1. W (Im-3m), Al on W's site next to a vacancy of W, in the lowest form on its migration path: DFT-r2SCAN (remark: the same calculation in PBEsol missed its lab check) relaxation volume -6.6 Å^3
2. cubic GaP (No. 216), Sb substituting for P at the (111) coherent twin boundary, rotation-type twin, total supercell charge 0: r2SCAN (VASP) relaxation volume far from the fault 14.2 Å^3
3. α-Al2O3 (R-3c), Zr on Al's site, in its lowest form at each charge: DD-r2SCAN (remark: not checked against measurements) relaxation volume for q = +1, E_F at the VBM 10.4 Å^3, charge-state +1 relaxation volume, Fermi level pinned to the conduction band edge 18.4 Å^3, change in formation energy per unit tensile biaxial strain in the (001) plane for charge state +1 with the Fermi level at the valence band maximum -246 meV/%, dE_f/dε (uniaxial stress ∥ [100], tensile ε > 0, q = +1, E_F = E_VBM) -87 meV/%
4. tetragonal ZrAl3 (No. 139), Ti substituting for Zr (Ti_Zr), D0₂₃ structure: DFT-r2SCAN defect relaxation volume (200-site supercell) -6.5 Å^3, distance from the point-defect atom to the closest aluminum atom 2.78 Å, Bader charge on the Ti point-defect atom 0.93 e
5. wurtzite AlN (P63mc), B on Al's site, in its lowest form at each charge: DD-r2SCAN (remark: not checked against measurements) relaxation volume of the defect with charge 0 -10.0 Å^3, strain derivative of the formation energy in charge state 0 under tensile biaxial strain in the (001) plane 213 meV/%, formation energy change per unit tensile strain under [100] uniaxial stress, defect charge 0 76 meV/%
6. monoclinic ZnGaInO4 (No. 10), Na interstitial (Na_i), ordered-cation model, at the energy minimum of the migration pathway: DFT-PBEsol (remark: a rival form or path lies close; not checked against measurements) relaxation volume for q = +1, E_F at the VBM 10.7 Å^3, charge-state +1 relaxation volume, Fermi level pinned to the conduction band edge 14.1 Å^3
7. 4H-SiC, Sc substituting for Si (Sc_Si), most favourable atomic arrangement for each defect charge: DFT-r2SCAN (remark: not checked against measurements) relaxation volume of the defect with charge 0 9.3 Å^3, strain derivative of the formation energy in charge state 0 under tensile biaxial strain in the (001) plane -279 meV/%, dE_f/dε for uniaxial stress ∥ [100] (ε > 0 in tension, q = 0, min. over orientations) -120 meV/%, rate of change of the formation energy with uniaxial-stress tensile strain along [100], q = 0, highest value over orientations -107 meV/%
8. MgO, magnesium divacancy (V_Mg–V_Mg), most favourable atomic arrangement for each defect charge: HSEsol (remark: not checked against measurements) relaxation volume for q = -2, E_F at the VBM 6.5 Å^3, charge-state -2 relaxation volume, Fermi level pinned to the conduction band edge -13.8 Å^3
9. cubic Y2O3 (No. 206), Al interstitial (Al_i), at the global minimum of its migration energy profile: DFT-PBEsol (remark: not checked against measurements) relaxation volume for q = +3, E_F at the VBM 16.2 Å^3, charge-state +3 relaxation volume, Fermi level pinned to the conduction band edge 28.5 Å^3
10. orthorhombic NiSi (No. 62), N interstitial (N_i), energetically preferred site, N with 2 Si and 3 Ni neighbors: DFT-r2SCAN (remark: rough, from a coarse k-mesh) relaxation volume 8.9 Å^3
11. HfSiO4 (I41/amd), vacancy of O next to interstitial H, in its lowest form at each charge: DFT-r2SCAN (remark: not checked against measurements) relaxation volume for q = -1, E_F at the VBM -1.4 Å^3, charge-state -1 relaxation volume, Fermi level pinned to the conduction band edge -5.3 Å^3, change in formation energy per unit tensile biaxial strain in the (001) plane for charge state -1 with the Fermi level at the valence band maximum 86 meV/%, rate of change of the formation energy with uniaxial-stress tensile strain along [100], q = -1, Fermi energy at the valence band edge, lowest value over orientations -15 meV/%, maximum strain derivative of the defect formation energy over orientations, uniaxial tension along [100], charge state -1, Fermi level at the VBM 97 meV/%
12. α-quartz SiO2 (No. 154), B–F complex (B_Si–F_i), most favourable atomic arrangement for each defect charge: DFT-r2SCAN (remark: not checked against measurements) relaxation volume for q = -1, E_F at the VBM 6.1 Å^3, charge-state -1 relaxation volume, Fermi level pinned to the conduction band edge -8.8 Å^3
13. monoclinic ZrO2 (No. 14), O vacancy (V_O), most favourable atomic arrangement for each defect charge: DD-r2SCAN (remark: not checked against measurements) relaxation volume of the defect with charge 0 -1.1 Å^3, strain derivative of the formation energy in charge state 0 under tensile biaxial strain in the (001) plane -11 meV/%, formation energy change per unit tensile strain under [100] uniaxial stress, defect charge 0 0 meV/%
14. TiN (Fm-3m), Ti migration by the vacancy mechanism, self-diffusion: DFT-r2SCAN defect-induced volume change upon relaxation, lowest-energy state -3.1 Å^3, saddle-point relaxation volume 3.3 Å^3
15. wurtzite GaN (P63mc), interstitial S, in the lowest form on its migration path: DFT-HSE06 (remark: a rival form or path lies close; not checked against measurements) relaxation volume of the defect with charge 0 20.3 Å^3
16. IrAl (Pm-3m), Mg on Ir's site: DFT-r2SCAN defect relaxation volume (216-site supercell) 3.9 Å^3, distance from the point-defect atom to the closest aluminum atom 2.64 Å, Bader charge on the Mg point-defect atom 1.60 e